{"formula": "Na3NbSe4", "sg": "I-43m", "case": "neutral Se vacancy (VSe), 32-site supercell", "xc": "vdW-DF2", "total spin magnetic moment of the cell [μB]": 1.95, "maximum spin magnetic moment on a single atom [μB]": 0.994}
{"formula": "Al2Ga3N3As2", "sg": "C2", "xc": "MS-PBEl", "electron effective mass m* [m₀]": 0.12}
{"formula": "Au4Ag", "sg": "I4/mmm", "xc": "r2SCAN+SOC", "average DOS within approximately ±0.4 eV of the Fermi level [states/eV per atom]": 0.252}
{"formula": "Y2TeSe", "sg": "P63/mmc", "case": "I substituting for Se, 1 in 8", "xc": "PBEsol", "ΔE_sub [eV]": 2.4}